* Pd3AuBi6Sb2 (R-3), (0001) surface, 4.0 Å film: r2SCAN+SOC (remark: doubtful: the cells may differ in a second way, such as a distortion that only some of them made, so their differences needn't come from the stated change) density of states within about 0.2 eV of the Fermi energy 0.559 states/eV per atom
* Ba₂Sr₆Ca(1 0 0) surface (C2/m, No. 12), 18.7 Å slab: PBEsol density of states within about 0.2 eV of the Fermi energy 1.579 states/eV per atom
* Rb₂TiF₅ (Immm, No. 71): PBEsol density of states within about 0.2 eV of the Fermi energy 0.340 states/eV per atom, spin polarisation in the vicinity of the Fermi level 100 %, modulus of rigidity (Hill average) 14.73 GPa, VRH Young's modulus 39.15 GPa, maximum local spin moment 0.760 Bohr magnetons, Hill-averaged Poisson ratio 0.329
* SrMg₂Pt(11-20) surface (R3m, No. 160), 13.8 Å slab: HSE06 (remark: doubtful) density of states within about 0.2 eV of the Fermi energy 0.459 states/eV per atom
* LaPdAg₂In₄(10-10) surface (R-3m, No. 166), 5.4 Å slab: r2SCAN+SOC density of states within about 0.2 eV of the Fermi energy 0.515 states/eV per atom
* TaV2 (P63/mmc), (10-10) surface, 8.7 Å film: HSE06 density of states within about 0.2 eV of the Fermi energy 0.659 states/eV per atom
* LuCu2Si2 (I4/mmm), (100) surface, 7.7 Å film: HSE06 (remark: doubtful) density of states within about 0.2 eV of the Fermi energy 0.326 states/eV per atom
* Ir₂AuSi₂(1 0 1) surface (I4/mmm, No. 139), 3.5 Å slab: HSE06 (remark: doubtful) density of states within about 0.2 eV of the Fermi energy 0.261 states/eV per atom
* MnFe3Co2 (Cmmm): r2SCAN+rVV10 density of states within about 0.2 eV of the Fermi energy 0.519 states/eV per atom, spin polarisation in the vicinity of the Fermi level -43.20 %, maximum local spin moment 3.238 Bohr magnetons
* ScNi, (110) slab, with a thickness of about 9 Å: LDA density of states within about 0.2 eV of the Fermi energy 0.667 states/eV per atom
* SrNiCu₂Ga₄(10-10) surface (R-3m, No. 166), 5.9 Å slab: PBEsol density of states within about 0.2 eV of the Fermi energy 0.413 states/eV per atom
* PtCu₄(1 1 0) surface (I4/mmm, No. 139), 5.8 Å slab: PBEsol density of states within about 0.2 eV of the Fermi energy 0.445 states/eV per atom
* CaHf₂Ir₂(1 0 0) surface (I4/mmm, No. 139), 4.4 Å slab: vdW-DF-cx (remark: doubtful) density of states within about 0.2 eV of the Fermi energy 0.894 states/eV per atom
* BaPdNiGa(11-20) surface (R3m, No. 160), 8.6 Å slab: HSE06 density of states within about 0.2 eV of the Fermi energy 0.448 states/eV per atom
* Hf₂ZrCoCu₂Al₃(1 1 0) surface (Amm2, No. 38), 5.6 Å slab: PBEsol density of states within about 0.2 eV of the Fermi energy 0.836 states/eV per atom
* Pt2Pd3Cu (P4/mmm): HSE12s density of states within about 0.2 eV of the Fermi energy 0.872 states/eV per atom